Simulation summary

formula, system, functional, remark, Zr 3d core-level shift relative to the same atom in the defect-free structure [eV]
amorphous SiO2 with an orthorhombic Hf0.5Zr0.5O2(100) overlayer, Zr atom (bonded to 6 O at 1.99 to 2.47 Å; 2.3 Å from the defect's centre; 1.5 Å into the orthorhombic Hf0.5Zr0.5O2 from the interface) at an O vacancy (charge +2; 0.4 Å into the orthorhombic Hf0.5Zr0.5O2 from the interface) in a stack, HSE06 ΔSCF, atoms' shifts narrowly missed their lab check; one small model of the interface; the alloy is an ordered stand-in, 0.59